Calculated properties

Task: estimate the PBEsol on HSE06 geometries result for interstitial H (charge +1; 1.7 Å into the Si from the interface; nearest its centre are H at 0.0 Å, Si at 1.6 Å and Si at 1.6 Å) in a stack of SiO₂/Si(110) (remark: atoms' shifts narrowly missed their lab check; one small model of the interface).
Answer: defect-induced initial-state Si 2p core-level shift for one atom 3.0 Å from the defect center 0.44 eV, defect-induced initial-state Si 2p core-level shift for one atom 3.2 Å from the defect center 0.56 eV, defect-induced initial-state Si 2p core-level shift for one atom 3.3 Å from the defect center 0.39 eV, defect-induced Si 2p core-level binding energy shift (initial-state approximation, mean of 2 atoms at 3.4 Å from the defect centre) 0.39 eV, defect-induced initial-state Si 2p core-level shift for one atom 3.5 Å from the defect center 0.37 eV and defect-induced initial-state Si 2p core-level shift for one atom 3.7 Å from the defect center 0.56 eV